RPBE run on Ni3Si (trinickel silicide) (Pm-3m, No. 221), carbon at an interstitial site (remark: not checked against measurements) finished: E_f − E_f,min for C sites, Ni-rich limit bounded by zero native defect formation energy = 0.00 eV, E_f − E_f,min for C sites, Si-rich limit bounded by zero native defect formation energy = 0.00 eV, formation energy relative to the most stable C site, at the midpoint of the chemical potential range = 0.00 eV
detailed balance with unit sticking on r2SCAN+rVV10//rev-vdW-DF2 run on BH2N(C(CH3)(NCH3))(CH3)(ad) on the ruthenium (10-15) crystal face (remark: the same calculation in rev-vdW-DF2 missed its lab check on binding energies) finished: log₁₀ of the desorption rate coefficient in s⁻¹ at 200 °C = -23.9, log₁₀ of the desorption rate coefficient in s⁻¹ at 300 °C = -16.2, log₁₀ of the desorption rate coefficient in s⁻¹ at 400 °C = -10.8
LAK on r2SCAN geometries run on InGaZnO4 (amorphous, quench rate = 3 K/ps), Zn atom (bonded to 4 O and 1 H; to 4 O without the defect; 1.78 Å from the defect) at interstitial H (charge -1; as H on metal; nearest metals Ga at 1.7 Å, Zn at 1.8 Å, Ga at 2.5 Å, In at 2.9 Å and In at 3.2 Å) (remark: such values missed their lab check; a learned potential made the glass; usually not the lowest form at this charge) finished: zinc-67 quadrupolar coupling C_Q = 23.5 MHz
HSE06 run on monoclinic HfO2 (P21/c), C on O's site, charge +3, spin 1/2, on the O site with 3 Hf at a mean 2.08 Å, about C1 symmetry, nucleus: O with 1 C at 1.40 Å and 3 Hf at 2.19 to 2.60 Å, 1.4 Å from the atom with the most spin finished: ¹⁷O A-tensor eigenvalue of smallest magnitude = 3.47 MHz, intermediate-magnitude principal value of the ¹⁷O hyperfine tensor = 6.65 MHz, largest-magnitude principal value of the ¹⁷O hyperfine tensor = -41.7 MHz, A_iso^core(¹⁷O) = 11.3 MHz
r²SCAN run on bcc Mo Σ17 (1 -5 5)/(-7 -1 1) asymmetric grain boundary (61.9°) with interstitial O, site ranked 45 of 60 from the most stable by a learned potential, 0.71 solute atoms per nm² (remark: not checked against measurements) finished: solute segregation energy with respect to the most stable solute site in bulk Mo (negative for attraction) = -0.44 eV
transition-state theory with Eckart tunneling on CCSD(T)//ωB97X-D3(BJ) run on vapor-phase oxidative addition (OA) step Pt(CH3)2 + H2O → PtH(CH3)2(OH) (remark: the same calculation in ωB97M-V missed its lab check on rates; may be far slower at low pressure; its basis overbinds saddles with such heavy atoms, so the barrier is probably too low) finished: base-10 logarithm of the limiting high-pressure rate constant k∞ in cm³ molecule⁻¹ s⁻¹ at 100 °C = -23.0, base-10 logarithm of the limiting high-pressure rate constant k∞ in cm³ molecule⁻¹ s⁻¹ at 200 °C = -20.9, base-10 logarithm of the limiting high-pressure rate constant k∞ in cm³ molecule⁻¹ s⁻¹ at 300 °C = -19.4, base-10 logarithm of the limiting high-pressure rate constant k∞ in cm³ molecule⁻¹ s⁻¹ at 400 °C = -18.4
rev-vdW-DF2//r2SCAN+rVV10 run on clean (110) facet of W, tetrakis(tert-butoxo)hafnium adsorbed on a full inhibitor layer of butylphosphonic acid (bound by BuPO3H2 → PC4H10O3* + ½ H2; 5.4 per nm²), 1.48 nm² cell (remark: not checked against measurements) finished: adsorption energy for molecular (undissociated) adsorption, negative if favorable = -0.73 eV
HSE06 run on α-quartz silica, substitutional nitrogen impurity at the oxygen site paired with a substitutional arsenic impurity at the silicon site, charge -1, spin 1/2, about C1 symmetry, nucleus: As with 1 N at 1.70 Å and 3 O at 1.80 to 1.95 Å, part of the defect and with the most spin (remark: this charge is never the stable one) finished: CQ(⁷⁵As) = -208 MHz, η_EFG = 0.25, spin density integrated over the atom's Voronoi cell = 0.379 electrons, s-projected spin magnetization within the atom's PAW sphere = 0.150 electrons, net p-electron spin within the atom's projector augmented-wave sphere = 0.110 electrons, d contribution to the site's PAW-sphere spin magnetisation = 0.008 electrons
r²SCAN run on monoclinic ZrO2 (P21/c), Cl on O's site next to interstitial H, in its lowest form at each charge (remark: not checked against measurements) finished: charge-state -1 relaxation volume, Fermi level pinned to the valence band edge = 8.5 Å^3, relaxation volume in charge state -1 with the Fermi level at the conduction band minimum = 8.3 Å^3
scalar-relativistic CCSD(T) run on isolated neutral Ba–Au diatomic system, lowest electronic state found, relative to the separate atoms (remark: not checked against measurements) finished: interaction energy at a separation of 1 Å = 357.9 eV, interaction energy at a separation of 1.1 Å = 226.1 eV, interaction energy at a separation of 1.2 Å = 144.4 eV, interaction energy at a separation of 1.3 Å = 93.20 eV, interaction energy at a separation of 1.4 Å = 60.54 eV, interaction energy at a separation of 1.5 Å = 39.38 eV
PBEsol + Boltzmann transport run on fcc Rh(110) roughened by a half-monolayer strip of its own atoms between two straight steps, steps about 15.2 Å apart, 82 Å² surface cell (remark: the same calculation in r2SCAN missed its lab check) finished: complement of the specularity parameter, 1 - p (0 for specular scattering) = 0.710, resistivity increase due to surface scattering times film thickness, per surface, for thick films, averaged over the direction of current flow = 4.26 μΩ cm nm, excess resistivity–thickness product per surface in the thick-film limit, with current along the [1-10] step edges = 2.97 μΩ cm nm, (ρ − ρ_bulk)·t per surface of a thick film (current along [001], ⊥ steps) = 5.54 μΩ cm nm
r²SCAN run on Mg on W's site in amorphous W2C, mean over sites (remark: not checked against measurements; a learned potential made the glass; only 2 sites gave a value; sites were chosen for an easy hop of the host's atom) finished: attractive interaction energy with a neighbouring W vacancy (negative if repulsive) = -0.10 eV
RPBE-D3//r2SCAN+rVV10 run on atomic Cl adsorbed on Si(111), with one Cl on each top Si atom, coverage 0.87 per nm² (remark: not checked against measurements; a bond of the surface opens) finished: binding energy to the surface (negative if bound) = -0.07 eV, Ead referenced to 0.5 Cl2 = 1.23 eV
HSE06 on r2SCAN geometries run on a-InGaZnO (In:Ga:Zn = 4:2:3), In atom (bonded to 6 O; to 5 O without the defect; 2.75 Å from the defect) at interstitial H (charge -1; as a hydroxyl; nearest metals Zn at 2.5 Å, In at 2.7 Å, In at 2.7 Å, In at 2.9 Å and Ga at 3.1 Å) (remark: such values missed their lab check, which had only other elements; a learned potential made the glass; it may ionize in a larger cell; metals trap two of the electrons, and in HSE06 such forms are almost never as stable as charge +1) finished: C_Q(¹¹⁵In) = 205 MHz
PBEsol run on t-Hf0.5Zr0.5O2 (space group P42/nmc) with 3.12% Si on cation sites and 3.12% uncompensated V_O per O site, stress-free, one quasi-random Zr16Hf15SiO62 cell (remark: not checked against measurements) finished: average ion-clamped dielectric constant ε∞ = 5.89
B2GP-PLYP-D3(BJ)//ωB97X-D3(BJ) run on gas-phase ion-pair formation e⁻ + Sb(OEt)3 → Sb(OEt)2⁻ + OEt⁺ (rearranged) + e⁻ (remark: not checked against measurements) finished: thermodynamic threshold (T = 0 K) = 8.39 eV